Relaxed structures from a DFT study of interstitial Co at the perfect screw dislocation in Si (Fd-3m)

They can include metastable forms and reference structures, such as a clean host or a free molecule. Learned potentials proposed many of the starting structures, and made any amorphous part.

The defect in the dipole's cell (CoSi576, charge +1, net moment 2 μB), relaxed in r2SCAN:
577
Lattice="20.3435 -18.8596 1.9249 19.8426 18.8596 -1.9245 0 0 15.3992" pbc="T T T"
Si 28.891 9.815 -0.956
Si 13.288 8.965 -0.688
Si 26.657 9.075 -0.733
Si 13.281 6.609 -0.625
Si 15.508 9.772 -0.551
Si 24.413 13.009 -0.573
Si 17.764 5.876 -0.46
Si 24.439 5.927 -0.532
Si 19.975 9.039 -0.492
Si 22.196 9.844 -0.534
Si 15.508 12.129 -0.517
Si 22.19 12.203 -0.483
Si 19.982 6.683 -0.45
Si 17.726 12.934 -0.442
Si 17.791 3.522 -0.321
Si 17.705 15.288 -0.311
Si 19.915 16.105 -0.29
Si 13.57 -0.453 0.048
Si 15.734 0.364 -0.03
Si 39.064 0.387 0.011
Si 19.853 18.457 -0.044
Si 5.597 0.44 0.08
Si 28.79 0.541 0.301
Si 24.636 -3.515 0.392
Si 13.504 -2.812 0.358
Si 5.487 2.785 0.358
Si 34.526 3.468 0.39
Si 26.856 -2.707 0.543
Si 32.305 2.645 0.513
Si 11.319 -3.702 0.643
Si 7.718 3.507 0.607
Si 11.307 -6.021 0.717
Co 28.952 -4.364 0.678
Si 7.71 5.882 0.703
Si 30.015 6.671 0.846
Si 29.15 -6.728 0.855
Si 30.022 9.03 0.921
Si 9.055 -6.686 1.043
Si 9.926 6.646 1.049
Si 9.932 9.011 0.977
Si 31.368 -5.899 1.19
Si 27.751 3.686 1.246
Si 27.763 6.005 1.171
Si 12.165 9.761 1.191
Si 25.547 9.849 1.24
Si 31.373 -3.512 1.318
Si 12.205 2.677 1.349
Si 14.411 5.845 1.346
Si 25.545 12.214 1.302
Si 6.764 -2.665 1.378
Si 16.633 6.645 1.44
Si 23.324 6.707 1.404
Si 16.628 9.001 1.391
Si 23.319 9.064 1.373
Si 18.849 9.806 1.433
Si 14.387 12.914 1.396
Si 4.545 -3.487 1.501
Si 33.615 -2.794 1.536
Si 25.569 2.788 1.52
Si 14.425 3.486 1.492
Si 21.105 5.904 1.482
Si 18.841 12.161 1.478
Si 21.058 12.968 1.466
Si 10.285 -0.55 1.602
Si 18.915 2.736 1.637
Si 21.127 3.547 1.614
Si 21.03 15.322 1.607
Si 33.475 -0.451 1.815
Si 25.499 0.424 1.828
Si 23.332 -0.383 1.913
Si 2.199 0.417 1.907
Si 12.405 0.353 1.882
Si 18.987 0.386 1.903
Si 35.703 0.361 1.912
Si 16.781 -0.431 1.953
Si 6.676 -0.34 2.027
Si 19.159 -16.121 2.18
Si 21.37 -15.306 2.202
Si 21.272 -3.542 2.205
Si 16.83 -2.784 2.184
Si 23.481 -2.724 2.25
Si 21.347 -12.951 2.332
Si 19.083 -6.702 2.337
Si 21.3 -5.895 2.349
Si 14.618 -3.589 2.289
Si 35.657 2.705 2.266
Si 4.362 3.574 2.284
Si 16.88 -12.222 2.372
Si 23.567 -12.149 2.407
Si 16.873 -9.863 2.423
Si 23.563 -9.79 2.439
Si 19.094 -9.059 2.38
Si 14.631 -5.944 2.419
Si 14.656 -13.027 2.463
Si 25.781 -6.629 2.507
Si 10.154 -2.774 2.51
Si 12.414 -9.09 2.622
Si 25.784 -8.985 2.579
Si 12.416 -6.742 2.629
Si 31.154 3.482 2.558
Si 28.024 -5.879 2.719
Si 28.061 -3.483 2.658
Si 8.814 2.867 2.654
Si 31.153 5.848 2.695
Si 28.807 0.567 2.819
Si 8.711 0.561 2.93
Si 28.893 9.829 2.9
Si 7.935 -5.867 3.035
Si 11.061 5.848 3.044
Si 32.513 -6.746 3.125
Si 28.906 2.873 3.088
Si 26.663 9.074 3.145
Si 7.946 -3.498 3.154
Si 11.062 3.482 3.182
Si 13.284 6.635 3.23
Si 26.662 6.716 3.157
Si 13.281 8.998 3.169
Si 30.278 -2.747 3.274
Si 24.441 5.928 3.324
Si 15.507 9.78 3.3
Si 22.193 9.838 3.313
Si 15.501 12.136 3.335
Si 24.41 12.999 3.265
Si 24.457 3.571 3.448
Si 17.758 5.869 3.387
Si 19.977 6.677 3.396
Si 19.972 9.033 3.356
Si 22.188 12.195 3.364
Si 17.72 12.941 3.41
Si 34.724 -3.591 3.46
Si 3.396 -2.718 3.483
Si 15.564 2.698 3.473
Si 17.78 3.513 3.524
Si 17.698 15.297 3.546
Si 36.935 -2.782 3.556
Si 22.245 2.767 3.56
Si 19.909 16.109 3.566
Si 26.768 -0.331 3.706
Si 3.242 -0.378 3.822
Si 36.878 -0.43 3.787
Si 15.605 0.356 3.828
Si 22.29 0.417 3.828
Si 39.085 0.386 3.836
Si 19.833 18.458 3.832
Si 13.38 -0.459 3.929
Si 20.101 -0.402 3.856
Si 5.407 0.436 3.899
Si 32.508 0.365 3.866
Si 22.496 -16.093 4.1
Si 18.033 -15.345 4.139
Si 17.95 -3.57 4.124
Si 20.16 -2.754 4.102
Si 24.62 -3.493 4.237
Si 13.489 -2.803 4.207
Si 30.386 -0.522 4.162
Si 5.473 2.795 4.209
Si 18.007 -12.988 4.276
Si 24.688 -12.931 4.335
Si 20.227 -12.181 4.266
Si 20.219 -9.823 4.307
Si 22.442 -9.019 4.35
Si 15.753 -6.727 4.331
Si 22.435 -6.661 4.296
Si 17.971 -5.924 4.256
Si 34.523 3.491 4.253
Si 13.539 -12.242 4.435
Si 15.757 -9.084 4.364
Si 24.659 -5.853 4.394
Si 26.827 -2.648 4.387
Si 32.301 2.688 4.393
Si 26.911 -12.151 4.506
Si 13.538 -9.889 4.5
Si 26.911 -9.795 4.52
Si 11.258 -3.526 4.457
Si 7.658 3.684 4.493
Si 11.265 -5.901 4.554
Si 7.67 6.004 4.568
Si 29.17 -6.688 4.705
Si 30.02 6.653 4.688
Si 29.141 -9.046 4.766
Si 9.933 9.024 4.823
Si 30.02 9.016 4.764
Si 9.05 -6.668 4.902
Si 9.923 6.665 4.895
Si 31.413 -6.017 5.035
Si 27.804 5.888 5.035
Si 31.437 -3.7 5.123
Si 27.812 3.514 5.134
Si 12.162 9.774 5.071
Si 25.532 9.872 5.088
Si 6.773 -2.697 5.198
Si 12.214 2.649 5.227
Si 14.41 5.832 5.193
Si 16.629 8.999 5.239
Si 23.314 9.065 5.223
Si 25.531 12.226 5.155
Si 4.552 -3.504 5.338
Si 14.434 3.47 5.345
Si 21.098 5.907 5.33
Si 16.633 6.64 5.29
Si 23.316 6.708 5.253
Si 18.851 9.805 5.281
Si 18.844 12.162 5.324
Si 14.389 12.915 5.259
Si 21.065 12.971 5.313
Si 33.615 -2.805 5.391
Si 25.581 2.789 5.378
Si 8.691 0.531 5.451
Si 18.907 2.737 5.482
Si 21.118 3.552 5.46
Si 21.041 15.328 5.453
Si 6.572 -0.373 5.732
Si 33.671 -0.447 5.698
Si 18.967 0.386 5.728
Si 25.687 0.444 5.657
Si 16.777 -0.434 5.756
Si 23.462 -0.372 5.757
Si 2.197 0.415 5.806
Si 35.835 0.365 5.772
Si 12.301 0.323 5.876
Si 19.167 -16.124 6.025
Si 21.379 -15.314 6.047
Si 16.823 -2.784 6.024
Si 14.613 -3.594 6.133
Si 21.286 -3.531 6.061
Si 23.501 -2.714 6.114
Si 35.679 2.705 6.108
Si 4.358 3.573 6.14
Si 21.354 -12.958 6.18
Si 16.884 -12.211 6.225
Si 19.099 -9.05 6.232
Si 19.092 -6.694 6.19
Si 21.312 -5.887 6.199
Si 14.663 -13.012 6.324
Si 23.573 -12.156 6.257
Si 16.877 -9.854 6.275
Si 23.564 -9.8 6.288
Si 14.63 -5.949 6.259
Si 12.407 -9.089 6.444
Si 25.791 -9.017 6.421
Si 12.407 -6.732 6.431
Si 25.786 -6.655 6.356
Si 28.016 -3.502 6.409
Si 8.822 2.754 6.36
Si 31.126 3.486 6.437
Si 28.01 -5.868 6.544
Si 10.164 -2.883 6.503
Si 31.137 5.854 6.555
Si 30.367 -0.571 6.674
Si 28.891 9.815 6.744
Si 10.267 -0.578 6.78
Si 7.918 -5.862 6.894
Si 30.261 -2.877 6.944
Si 11.043 5.846 6.886
Si 32.513 -6.731 7.018
Si 7.916 -3.497 7.033
Si 11.03 3.477 7.004
Si 26.653 6.727 6.959
Si 13.288 8.963 7.012
Si 26.657 9.075 6.967
Si 28.918 2.762 7.079
Si 13.28 6.608 7.075
Si 15.506 9.771 7.15
Si 24.412 13.008 7.126
Si 17.764 5.876 7.239
Si 24.438 5.93 7.166
Si 19.983 6.683 7.25
Si 19.975 9.039 7.208
Si 22.196 9.843 7.165
Si 15.508 12.129 7.185
Si 22.189 12.202 7.217
Si 34.72 -3.592 7.313
Si 3.416 -2.72 7.325
Si 15.581 2.707 7.332
Si 24.448 3.575 7.294
Si 17.726 12.933 7.259
Si 36.927 -2.781 7.418
Si 22.237 2.769 7.4
Si 17.792 3.522 7.378
Si 17.705 15.288 7.392
Si 19.915 16.105 7.412
Si 32.402 0.329 7.57
Si 22.284 0.416 7.631
Si 13.57 -0.453 7.747
Si 3.372 -0.377 7.68
Si 20.079 -0.402 7.682
Si 26.669 -0.367 7.702
Si 36.876 -0.432 7.686
Si 15.735 0.365 7.67
Si 39.065 0.387 7.711
Si 19.852 18.457 7.657
Si 5.597 0.44 7.78
Si 20.151 -2.752 7.947
Si 22.49 -16.091 7.961
Si 18.045 -15.337 7.984
Si 17.94 -3.564 7.971
Si 28.786 0.539 7.99
Si 18.015 -12.983 8.123
Si 20.233 -12.179 8.112
Si 22.437 -6.664 8.147
Si 17.964 -5.92 8.104
Si 24.643 -3.506 8.092
Si 13.504 -2.811 8.058
Si 5.487 2.785 8.057
Si 34.529 3.474 8.09
Si 24.689 -12.931 8.194
Si 20.222 -9.824 8.155
Si 15.751 -9.081 8.214
Si 22.443 -9.02 8.197
Si 15.745 -6.724 8.182
Si 24.66 -5.863 8.24
Si 26.862 -2.692 8.233
Si 32.31 2.654 8.213
Si 13.526 -12.228 8.288
Si 13.524 -9.864 8.348
Si 11.319 -3.702 8.342
Si 7.718 3.508 8.306
Si 26.904 -12.131 8.403
Si 26.908 -9.78 8.395
Si 11.306 -6.021 8.417
Si 7.71 5.883 8.401
Si 29.147 -6.673 8.539
Si 30.016 6.672 8.546
Si 29.143 -9.037 8.615
Si 30.022 9.031 8.62
Si 9.055 -6.686 8.743
Si 9.924 6.652 8.749
Si 9.926 9.017 8.668
Si 31.36 -5.901 8.888
Si 27.752 3.689 8.946
Si 27.764 6.008 8.871
Si 12.162 9.757 8.891
Si 25.547 9.849 8.94
Si 31.358 -3.526 8.985
Si 12.205 2.677 9.048
Si 14.411 5.845 9.046
Si 25.545 12.214 9.001
Si 6.764 -2.665 9.078
Si 16.633 6.645 9.139
Si 23.324 6.707 9.104
Si 16.628 9.001 9.091
Si 23.319 9.064 9.073
Si 18.848 9.806 9.133
Si 14.382 12.913 9.096
Si 4.545 -3.488 9.201
Si 33.588 -2.8 9.234
Si 25.565 2.803 9.223
Si 14.425 3.487 9.192
Si 21.105 5.904 9.182
Si 18.84 12.161 9.178
Si 21.058 12.967 9.167
Si 10.286 -0.55 9.301
Si 18.916 2.736 9.337
Si 21.127 3.548 9.314
Si 21.03 15.321 9.307
Si 33.478 -0.456 9.515
Si 25.492 0.447 9.526
Si 23.332 -0.378 9.614
Si 2.199 0.416 9.607
Si 12.405 0.353 9.581
Si 18.988 0.386 9.603
Si 35.702 0.362 9.613
Si 16.781 -0.431 9.653
Si 6.676 -0.34 9.727
Si 19.159 -16.121 9.88
Si 21.37 -15.306 9.901
Si 21.273 -3.54 9.905
Si 16.831 -2.783 9.884
Si 23.482 -2.72 9.946
Si 21.347 -12.951 10.031
Si 19.085 -6.701 10.035
Si 21.303 -5.894 10.044
Si 14.619 -3.589 9.988
Si 35.658 2.705 9.965
Si 4.362 3.574 9.983
Si 16.883 -12.219 10.072
Si 23.566 -12.149 10.106
Si 16.874 -9.861 10.122
Si 23.564 -9.791 10.138
Si 19.096 -9.057 10.079
Si 14.631 -5.943 10.118
Si 14.659 -13.023 10.163
Si 25.789 -6.631 10.212
Si 10.154 -2.774 10.21
Si 12.414 -9.089 10.321
Si 25.783 -8.985 10.274
Si 12.417 -6.741 10.329
Si 28.05 -3.5 10.267
Si 31.156 3.485 10.256
Si 28.026 -5.866 10.403
Si 8.814 2.867 10.353
Si 31.153 5.849 10.395
Si 28.805 0.566 10.509
Si 8.71 0.561 10.63
Si 28.893 9.829 10.6
Si 7.935 -5.867 10.735
Si 11.061 5.846 10.739
Si 32.513 -6.752 10.806
Si 28.908 2.871 10.785
Si 26.663 9.074 10.845
Si 7.947 -3.498 10.854
Si 30.249 -2.769 10.926
Si 11.062 3.48 10.881
Si 13.284 6.634 10.931
Si 26.662 6.717 10.857
Si 13.28 8.998 10.866
Si 24.44 5.932 11.028
Si 15.506 9.78 11
Si 22.193 9.837 11.013
Si 15.497 12.135 11.033
Si 24.41 12.998 10.965
Si 17.758 5.869 11.087
Si 19.977 6.677 11.096
Si 19.972 9.033 11.055
Si 22.189 12.195 11.064
Si 17.717 12.941 11.111
Si 34.713 -3.591 11.151
Si 3.396 -2.719 11.183
Si 15.564 2.698 11.173
Si 17.78 3.513 11.224
Si 24.456 3.577 11.152
Si 17.695 15.297 11.243
Si 36.926 -2.784 11.256
Si 22.245 2.769 11.261
Si 19.907 16.108 11.265
Si 26.762 -0.317 11.395
Si 3.242 -0.379 11.521
Si 36.876 -0.431 11.486
Si 15.605 0.356 11.528
Si 22.291 0.419 11.529
Si 39.083 0.385 11.536
Si 19.833 18.458 11.531
Si 13.38 -0.46 11.629
Si 20.101 -0.401 11.557
Si 5.407 0.435 11.598
Si 32.498 0.359 11.56
Si 22.495 -16.094 11.8
Si 18.033 -15.344 11.839
Si 17.95 -3.569 11.824
Si 20.161 -2.753 11.802
Si 30.38 -0.55 11.84
Si 24.62 -3.491 11.936
Si 13.49 -2.804 11.907
Si 5.473 2.794 11.909
Si 18.007 -12.988 11.976
Si 24.687 -12.932 12.033
Si 20.227 -12.181 11.966
Si 20.218 -9.823 12.006
Si 22.44 -9.019 12.047
Si 15.754 -6.726 12.03
Si 22.43 -6.66 11.995
Si 17.972 -5.924 11.954
Si 26.83 -2.642 12.003
Si 34.521 3.488 11.951
Si 13.54 -12.241 12.134
Si 15.757 -9.083 12.063
Si 24.652 -5.853 12.087
Si 32.299 2.683 12.09
Si 26.91 -12.152 12.204
Si 13.539 -9.888 12.2
Si 26.908 -9.797 12.215
Si 11.258 -3.526 12.157
Si 7.658 3.682 12.193
Si 11.266 -5.901 12.253
Si 7.669 6.002 12.266
Si 29.157 -6.683 12.394
Si 30.02 6.652 12.387
Si 29.136 -9.044 12.463
Si 9.938 9.015 12.506
Si 30.02 9.016 12.464
Si 9.05 -6.668 12.601
Si 9.923 6.657 12.593
Si 31.406 -6.027 12.718
Si 27.805 5.887 12.735
Si 31.415 -3.713 12.781
Si 27.813 3.511 12.831
Si 12.161 9.775 12.771
Si 25.532 9.873 12.788
Si 6.774 -2.697 12.898
Si 12.215 2.648 12.926
Si 14.41 5.832 12.893
Si 16.629 8.999 12.938
Si 23.314 9.067 12.924
Si 25.532 12.226 12.855
Si 4.552 -3.504 13.038
Si 14.434 3.469 13.045
Si 21.097 5.907 13.031
Si 16.633 6.64 12.989
Si 23.315 6.71 12.955
Si 18.851 9.805 12.981
Si 18.845 12.162 13.023
Si 14.384 12.913 12.957
Si 21.065 12.971 13.013
Si 33.596 -2.808 13.079
Si 25.582 2.787 13.079
Si 8.691 0.531 13.151
Si 18.907 2.737 13.183
Si 21.117 3.553 13.161
Si 21.041 15.328 13.151
Si 33.663 -0.451 13.392
Si 6.572 -0.373 13.432
Si 18.967 0.385 13.428
Si 25.691 0.44 13.355
Si 16.777 -0.434 13.456
Si 23.464 -0.371 13.458
Si 2.197 0.414 13.506
Si 35.83 0.362 13.47
Si 12.301 0.323 13.575
Si 19.166 -16.125 13.725
Si 21.378 -15.315 13.747
Si 16.823 -2.784 13.724
Si 14.613 -3.595 13.833
Si 21.285 -3.531 13.761
Si 23.502 -2.713 13.811
Si 35.676 2.702 13.807
Si 4.358 3.571 13.839
Si 21.352 -12.959 13.879
Si 16.883 -12.212 13.925
Si 19.098 -9.051 13.932
Si 19.089 -6.695 13.89
Si 21.308 -5.887 13.897
Si 14.661 -13.014 14.024
Si 23.571 -12.158 13.956
Si 16.876 -9.855 13.974
Si 23.559 -9.802 13.986
Si 14.63 -5.949 13.959
Si 27.963 -3.495 14.046
Si 12.407 -9.09 14.143
Si 25.785 -9.02 14.115
Si 12.407 -6.732 14.13
Si 25.759 -6.658 14.058
Si 8.822 2.753 14.06
Si 31.127 3.483 14.135
Si 27.976 -5.867 14.224
Si 10.164 -2.883 14.203
Si 31.136 5.853 14.254
Si 30.345 -0.579 14.367
Si 10.267 -0.578 14.48
Si 7.918 -5.862 14.594
Si 30.281 -2.892 14.632
Si 11.045 5.843 14.584
Si 32.503 -6.728 14.703
Si 7.917 -3.497 14.733
Si 11.03 3.475 14.704
Si 26.653 6.726 14.659
Si 28.919 2.762 14.778
Si 34.713 -3.594 15
Si 3.416 -2.72 15.025
Si 15.581 2.706 15.032
Si 24.449 3.572 14.995
Si 36.923 -2.782 15.115
Si 22.237 2.768 15.1
Si 32.392 0.317 15.264
Si 22.285 0.415 15.331
Si 3.373 -0.377 15.379
Si 20.079 -0.403 15.382
Si 26.685 -0.376 15.397
Si 36.874 -0.433 15.384
Si 20.15 -2.753 15.647
Si 22.489 -16.092 15.661
Si 18.043 -15.339 15.683
Si 17.939 -3.565 15.67
Si 18.012 -12.985 15.823
Si 20.231 -12.181 15.812
Si 22.424 -6.668 15.848
Si 17.963 -5.921 15.804
Si 24.687 -12.933 15.893
Si 20.219 -9.826 15.855
Si 15.751 -9.082 15.914
Si 22.44 -9.023 15.896
Si 15.744 -6.725 15.882
Si 24.645 -5.868 15.943
Si 13.526 -12.23 15.987
Si 13.523 -9.865 16.048
Si 26.903 -12.137 16.103
Si 26.892 -9.785 16.092
Si 29.141 -9.086 16.308
